## anatase HfO$_{2}$ (space group I4$_{1}$/amd), (110) facet, film 4.2 angstroms in thickness
AM05 results
surface energy σ: 1.93 J/m²

## hexagonal indium gallium aluminum arsenide (InGaAlAs$_{3}$) (space group P6$_{3}$mc), (10$\bar{1}$0) facet, film 7.1 angstroms in thickness
r2SCAN results
surface energy σ: 0.57 J/m²

## tetragonal Ag-Co-Al compound AgCoAl (space group I4mm), (110) facet, film 6.1 angstroms in thickness
r2SCAN results
surface energy σ: 1.68 J/m²

## delta-WN (space group P-6m2), (11-20) surface, 4.3 Å film
PBEsol results
surface energy σ: 2.28 J/m²